{"compound": "Sc3TiRh4BiTe3", "space_group": "P-43m", "method": "HSE06", "calculated E_g (direct) [eV]": 1.39, "calculated E_gap with SO coupling [eV]": 1.04}
{"compound": "Pt11Ge6", "space_group": "C222", "method": "r2SCAN", "bulk elastic modulus [GPa]": 174}
{"compound": "BaIrZn2", "space_group": "Cmcm", "method": "r2SCAN", "shear modulus of elasticity [GPa]": 20, "Young's modulus (Y) [GPa]": 54}
{"compound": "(0 1 0) ThSi surface", "space_group": "Cmcm", "method": "r2SCAN", "remark": "on (010)", "dissociative adsorption barrier of gas-phase N2 (r2SCAN) [eV]": 0.00}
{"compound": "WIr", "space_group": "Pnma", "method": "r2SCAN", "bulk elastic modulus [GPa]": 357}
{"compound": "K3Fe2Co10As36", "space_group": "P-3", "method": "PBEsol", "net magnetic moment μ [μB/atom]": 0.00}
{"compound": "Co3NiCu8", "space_group": "P3m1", "method": "r2SCAN", "shear modulus of elasticity [GPa]": 67, "Young's modulus (Y) [GPa]": 179}
{"compound": "(2 0 1) Ca8Mn15CoP16 surface", "space_group": "P1", "method": "r2SCAN", "remark": "may be polar", "E_surf [J/m2]": 1.06}
{"compound": "(1 1 0) L21 Co2HfGa surface", "method": "r2SCAN", "r2SCAN energy change on adsorption of NH3 without dissociation [eV]": -1.25}
{"compound": "(1 3 2) HfReN3 surface", "space_group": "Cmcm", "method": "r2SCAN", "E_surf [J/m2]": 1.31}
{"compound": "(3 1 0) Bi2MgS4 surface", "space_group": "Fd-3m", "method": "r2SCAN", "E_surf [J/m2]": 0.39}
{"compound": "BaGe6N8", "space_group": "Imm2", "method": "r2SCAN", "calculated E_g (direct) [eV]": 2.38, "calculated E_gap with SO coupling [eV]": 2.17}
{"compound": "CaNiGa", "space_group": "P4/nmm", "system": "(001) surface, no spin", "method": "r2SCAN", "E_surf [J/m2]": 0.45}
{"compound": "NiSi4B28As30", "space_group": "R3m", "method": "r2SCAN", "density [g/cm^3]": 5.08, "cohesive energy (E_coh) [eV per atom]": 4.56}
{"compound": "MgGaSiN3", "space_group": "P21", "method": "HSE06", "calculated E_g (direct) [eV]": 4.89, "calculated E_gap with SO coupling [eV]": 4.82, "density [g/cm^3]": 4.20, "formation energy with respect to competing phases [meV/atom]": 15}
{"compound": "GeTa2O6", "space_group": "Cc", "method": "r2SCAN", "bulk elastic modulus [GPa]": 124}
{"compound": "Mg3Se2S", "space_group": "P63/mmc", "method": "HSE06", "formation enthalpy [eV per atom]": -1.44}
{"compound": "MgS", "space_group": "P4/m", "system": "(001) surface", "method": "r2SCAN", "remark": "may be polar", "E_surf [J/m2]": 0.72}
{"compound": "Sr2NiNbO6", "space_group": "I4/m", "system": "u: 13.0, double counting: following, kelvin: 600", "method": "r²SCAN+DMFT at 600 K with U = 13 eV", "percentage of magnetic-ion-derived states at the poorer edge of the DMFT gap E_g, reported as 0 if E_g is zero or set by a wide band [%]": 0.00}
{"compound": "Ti8Pt8Si7Sb", "space_group": "F-43m", "method": "PBEsol", "formation enthalpy [eV per atom]": -0.93}
{"compound": "CaPbCdHfO6", "space_group": "R3", "method": "r2SCAN", "calculated E_g (direct) [eV]": 2.15}
{"compound": "BaO", "space_group": "P63/mmc", "method": "r²SCAN+rVV10", "average surface energy of the equilibrium crystal shape [J/m2]": 0.78, "surface area fraction of the dominant form on the equilibrium crystal shape [%]": 44, "flatness of the equilibrium crystal shape": 1, "elongation of the equilibrium morphology": 1.13, "equilibrium crystal shape (ECS) sphericity Ψ": 0.95, "nanoparticle formation energy (size 5 nm) [eV per atom]": -2.696}
{"compound": "Ti8C3N4", "space_group": "P4332", "method": "r2SCAN", "density [g/cm^3]": 5.03, "formation energy with respect to competing phases [meV/atom]": -6, "cohesive energy (E_coh) [eV per atom]": 6.83, "total DOS at the Fermi energy [per eV per atom]": 0.32}
{"compound": "CaCoSi2", "space_group": "P21/m", "method": "r2SCAN", "calculated VBM–CBM gap [eV]": 0.00}